First-principles data

Mg2LaBiO6 in R3, R3 order with 25% unlike pairs / DFT (r2SCAN) / volume: 12.6 Å³ per atom
Fe7Co2 in P-3m1, +0.5% biaxial strain in the (0001) plane / PBEsol+DMFT / largest lasting moment of a d shell in the paramagnet: 2.040 μB / largest instantaneous moment of a d shell: 2.469 μB